Simulation summary

formula, symmetry, system, experimental value, method, remark, result
MoS4Se4W3, Pm, -, -, MACE-MPA-0+D3(BJ) (machine-learned potential), -, ΔHf -0.78 eV/atom
Cd6S3SeTe2, Cm, -, -, DFT (PBEsol), -, hole effective mass (harmonic mean over directions) 0.199 m₀; ΔE_mix vs. Cm Cd6S5Se and Cm Cd6Te5Se 18.98 meV atom⁻¹
Cd3Hg2S5, R3m, "neutral S-on-Hg antisite (site 1 of 2), 30-atom cell", -, DFT (PBEsol), -, computed largest spacing between adjacent energy levels near the Fermi level 0.519 eV; computed ε(lowest unoccupied) − ε(highest occupied) 0.519 eV
Zr4CN3, R-3m, -, -, DFT-LDA, -, density of states N(E) averaged over approximately EF ± 0.4 eV 0.272 states/eV per atom
NiAs-type manganese antimonide, P63/mmc, -, "ordered moment = 3.3 μB (NiAs type, powder, for Mn, 293 K, magnetic form factor extrapolated to zero scattering vector, neutron diffraction)", DFT (PBEsol), -, density of states N(E) averaged over approximately EF ± 0.4 eV 0.684 states/eV per atom; electron spin polarization in an energy window around EF -17.00 %; largest local spin magnetic moment μ_spin 3.183 μB
TiO, P-62m, "(10-10) surface, 7.1 Å film", TiO (phase not stated): work function = 4.7 eV (photoemission spectroscopy), DFT (PBE), -, work function Φ 3.56 eV
Cd2MgTe3, Imm2, "zinc on the magnesium site (Zn_Mg), 1 of 5 replaced", -, PBE0@PBE, -, computed largest spacing between adjacent energy levels near the Fermi level 2.735 eV; computed ε(lowest unoccupied) − ε(highest occupied) 2.735 eV
chalcopyrite copper aluminum diselenide, -, -, a = 5.61 Å (298 K), DFT (PBE), -, a-axis length 5.652 Å; c-axis lattice parameter 11.16 Å
K2Se3 (potassium triselenide), Cmc21, "(1 1 0) slab, 6.0 Å thin film", -, DFT (PBE), doubtful: it includes the strain energy of another functional's geometry, surface energy σ 0.11 J/m^2
Rh3Si2, P-3m1, "(0001) surface, 10.1 Å film", -, DFT (PBEsol), -, surface energy σ 1.90 J/m^2
AgLaMg2, Fm-3m, -, -, DFT (PBEsol), -, maximum phonon frequency at Γ (simulation cell) 230.0 cm-1; Poisson's ratio (Hill) 0.337; longitudinal wave velocity of the polycrystalline aggregate 3.718 km/s; vt (polycrystal) 1.846 km/s; θD^el 217.0 K
gamma-GaSe, R3m, "sheet, 2 layers", GaSe (phase not stated): ionisation energy = 5.4 eV, PBE+D4, -, ionization energy 5.47 eV